Computed values

compound; space group; functional; cell volume per atom [Å³ per atom]
tetragonal LaCu2Ge2; I4/mmm; SevenNet-0 (machine-learned potential); 18.4